WC run on Rh7Pt5 [C2/m] finished: electronic density of states near the Fermi level (within about 0.4 eV) = 1.545 states/eV per atom
r²SCAN run on Co7Si [Fm-3m], Ge_Si center, 1/4 substitution finished: electronic density of states near the Fermi level (within about 0.4 eV) = 0.744 states/eV per atom, spin polarisation of the electronic states near the Fermi level = -50.11 %, M_tot per cell = 46.36 μ_B, maximum local spin moment = 1.865 μ_B
HSEsol run on PdZn7 [Fm-3m] finished: electronic density of states near the Fermi level (within about 0.4 eV) = 0.195 states/eV per atom
SOGGA run on Mn6N [C2/m], C_i× center, calculated in a cell of 28 atoms finished: electronic density of states near the Fermi level (within about 0.4 eV) = 1.163 states/eV per atom
r2SCAN+rVV10 run on Na2MnTiS4 [P2/m], Cu_Mn center, 1/4 substitution finished: electronic density of states near the Fermi level (within about 0.4 eV) = 0.243 states/eV per atom, spin polarisation of the electronic states near the Fermi level = 23.63 %, M_tot per cell = 3.874 μ_B, maximum local spin moment = 4.264 μ_B
HISS run on CaRh2Ge2 [P4/nmm], V_Rh× center (5-fold site), calculated in a cell of 30 atoms finished: electronic density of states near the Fermi level (within about 0.4 eV) = 0.310 states/eV per atom
r2SCAN+SOC run on Sc4Ru2GaSn [R-3m], Cd_Ga center, 1/4 substitution finished: electronic density of states near the Fermi level (within about 0.4 eV) = 0.484 states/eV per atom
optB88-vdW run on TlCuF3 [I4/mcm] finished: electronic density of states near the Fermi level (within about 0.4 eV) = 0.269 states/eV per atom
r²SCAN run on CuAu3 [P6_3/mmc] finished: electronic density of states near the Fermi level (within about 0.4 eV) = 0.275 states/eV per atom
GGA-PBEsol run on L12 CrNi3 [Pm-3m] finished: electronic density of states near the Fermi level (within about 0.4 eV) = 1.198 states/eV per atom, spin polarisation of the electronic states near the Fermi level = 65.97 %, maximum local spin moment = 2.007 μ_B
GGA-PBEsol run on MgSc3Ru2 [P4/mmm] finished: electronic density of states near the Fermi level (within about 0.4 eV) = 0.574 states/eV per atom
DFT-LDA run on CaY6Se8 [Fm-3m], S_Se center (5-fold site), 12.5% S substitution finished: electronic density of states near the Fermi level (within about 0.4 eV) = 0.278 states/eV per atom